Simulation summary

When W7Ag (C2/m) is calculated with r²SCAN+SOC, the density of states within about 0.2 eV of the Fermi energy is 0.381 states/eV per atom.